Compound	Symmetry	Case	experimental value	Theory	Computed band gap E_g [eV]
F2O6P2Ti	P-3	freestanding sheet, 1 layer	-	r2SCAN+D3(BJ)	3.73
Ta2Nb2Ru	I4/mmm	(110) surface, 6.8 Å film	-	HSE06	0.00
AuBa4Rh2Zn	P-6m2	(11-20) face, 6.8 Å film	-	HSE06	0.00
Te3Y2	Fddd	-	-	LDA	0.52
ClFr2H	R-3m	(11-20) face, 14.2 Å film	-	HSEsol	3.23
CaScSe2	-	(100) slab, about 8 Å thick ({110} on the underlying cubic axes), with Ba for the outermost Ca	-	PBEsol	0.00
Cu5PtSc6	Cmmm	(010) face, 20.5 Å film	-	HSE06	0.00
Li6LaCeBi4	C2/m	-	-	r2SCAN	0.32
AlCNNb	P3m1	-	-	PBEsol	0.00
Au6Bi3In2Sb	Pm	-	-	HSE06	0.00
Fe5B2	Cmmm	-	-	PBEsol+DMFT	0.00
SeSr3Te2	P-3m1	-	-	HSE06	2.50
MoVPt2Se8	P2	-	-	PBEsol+DMFT	0.00
1T-HfTe2	P-3m1	sheet, 2 layers	-	rev-vdW-DF2	0.00
AlAu	I4/mcm	(100) face, 13.1 Å film	bulk AlAu (phase not stated): band gap = 0 eV (metallic, no gap)	HSE06	0.00
Ca2GeO6Ti	I4/m	-	-	B3PW91	4.93
Ag8Cr	I4/mmm	(001) face, 4.1 Å film	-	PBEsol	0.00
Al3Ru6TaTi2	P-3m1	(10-10) face, 7.4 Å film	-	HSE06	0.00
TiPdIn	P-62m	(10-10) surface, 4.4 Å film	-	vdW-DF	0.00
ordered Cd0.2Zn0.8S0.2Te0.8	Cm	-	-	HSE06	1.15
NbNi4	Imma	(001) face, 12.2 Å film	-	PBEsol	0.00
AgZn4	C2/m	-	-	HSEsol	0.00
Pd4Sn	Fdd2	-	-	HISS	0.00
HfSe3Tl2	P2_1/m	-	-	rVV10	0.55